crystal & space group & system & theory & result \\
\hline
Be4SO3 & Amm2 & +2% biaxial strain in the (001) plane & DFT-PBEsol & energy relative to the unstrained cell 6.924 meV/atom; mean in-plane stress, positive in tension 6.111 GPa \\
hexagonal RbBrF2 & No. 194 & (0001) biaxial strain, ε = +1% & SevenNet-0 (machine-learned potential) & energy relative to the unstrained cell 0.319 meV/atom; mean in-plane stress, positive in tension 0.181 GPa \\
quartz (SiO2) & No. 154 & applied [1-100]–[0001] shear of +4.5% & PET-OMAD-S (machine-learned potential) & energy relative to the unstrained cell 4.495 meV/atom; shear stress 2.492 GPa \\
monoclinic Mg2ScPd2 & No. 12 & under uniaxial strain of +1.6% in the [001] direction, other dimensions fixed & DFT-HSE06 & energy relative to the unstrained cell 1.842 meV/atom; uniaxial stress, positive in tension 1.722 GPa \\
NaMg2AlS4 & I-42m & +2.4% biaxial strain in the (100) plane, other dimensions held & PET-OMat-S (machine-learned potential) & energy relative to the unstrained cell 8.222 meV/atom; mean in-plane stress, positive in tension 2.258 GPa \\
cubic TaMnIrAl & No. 216 & uniaxial strain ∥ [111]: -0.75% & DFT-r2SCAN & energy relative to the unstrained cell 0.940 meV/atom; uniaxial stress, positive in tension -2.885 GPa \\
hexagonal LiVTe2 & No. 194 & (0001) biaxial strain, ε = -1% & MS2 & energy relative to the unstrained cell 1.684 meV/atom; mean in-plane stress, positive in tension -1.204 GPa \\
K2CdSnS4 & I-42m & +1.5% biaxial strain in the (110) plane & DFT-r2SCAN & energy relative to the unstrained cell 2.305 meV/atom; mean in-plane stress, positive in tension 0.940 GPa \\
tetragonal Mg5ZnO6 & No. 123 & (001) biaxial strain, ε = +2% & rigid-ion Morse (force field) & energy relative to the unstrained cell 7.042 meV/atom; mean in-plane stress, positive in tension 5.663 GPa \\
SnGeSi6 & Pm & +0.75% shear strain between [100] and [001] & DFT-PBEsol & energy relative to the unstrained cell 0.155 meV/atom; shear stress 0.303 GPa \\
TiP2O6F2 & P-3m1 & +0.75% biaxial strain in the (0001) plane & r²SCAN+D3(BJ) & energy relative to the unstrained cell 1.142 meV/atom; mean in-plane stress, positive in tension 1.927 GPa \\
B2NP & I-42d & -2.4% biaxial strain in the (001) plane & GFN1-xTB (tight binding) & energy relative to the unstrained cell 16.66 meV/atom; mean in-plane stress, positive in tension -13.26 GPa \\
rhombohedral Mg2CdZn2Se5 & No. 160 & (0001) biaxial strain, ε = +1% & PBEsol+D3(BJ) & energy relative to the unstrained cell 1.404 meV/atom; mean in-plane stress, positive in tension 0.904 GPa \\
tetragonal AgAlTe2 & No. 122 & uniaxial strain ∥ [110]: +1.6% & DFT-r2SCAN & energy relative to the unstrained cell 1.131 meV/atom; uniaxial stress, positive in tension 0.736 GPa \\
Ra2ZrSnO6 & Fm-3m & +1% biaxial strain in the (001) plane & DFT-PBEsol & energy relative to the unstrained cell 2.766 meV/atom; mean in-plane stress, positive in tension 2.946 GPa \\
tetragonal ScAlN2 & No. 123 & +2.4% equibiaxial strain in (001), other strain components zero & DFT-PBEsol & energy relative to the unstrained cell 17.68 meV/atom; mean in-plane stress, positive in tension 11.35 GPa \\
rhombohedral Cd2HfSnO6 & No. 146 & +3% equibiaxial strain in (0001), other strain components zero & TM & energy relative to the unstrained cell 29.71 meV/atom; mean in-plane stress, positive in tension 12.29 GPa \\
YRhTe & F-43m & -2.4% biaxial strain in the (111) plane, other dimensions held & DFT-PBEsol & energy relative to the unstrained cell 22.22 meV/atom; mean in-plane stress, positive in tension -6.966 GPa \\
hexagonal diamond Si & - & uniaxial strain ∥ [0001]: +1% & modified Tersoff (force field) & energy relative to the unstrained cell 1.138 meV/atom; uniaxial stress, positive in tension 1.821 GPa \\
ScTaO4 & C2/c & -3.6% biaxial strain in the (001) plane, other dimensions held & DFT-r2SCAN & energy relative to the unstrained cell 39.34 meV/atom; mean in-plane stress, positive in tension -17.57 GPa \\
K2Cd2OSe2 & C2/m & +3% biaxial strain in the (010) plane & MS-PBEl & energy relative to the unstrained cell 6.973 meV/atom; mean in-plane stress, positive in tension 1.364 GPa \\
δ-AuSn & No. 194 & (0001) biaxial strain, ε = +2.4% & PET-OMat-S (machine-learned potential) & energy relative to the unstrained cell 8.473 meV/atom; mean in-plane stress, positive in tension 2.391 GPa \\
Mg2HgZnTe4 & Pmm2 & +0.8% biaxial strain in the (100) plane & MACE-MPA-0 (machine-learned potential) & energy relative to the unstrained cell 0.899 meV/atom; mean in-plane stress, positive in tension 0.528 GPa \\
monoclinic Cs2PbBr4 & No. 12 & +2% equibiaxial strain in (010), other strain components zero & DFT-PBEsol & energy relative to the unstrained cell 3.326 meV/atom; mean in-plane stress, positive in tension 0.646 GPa \\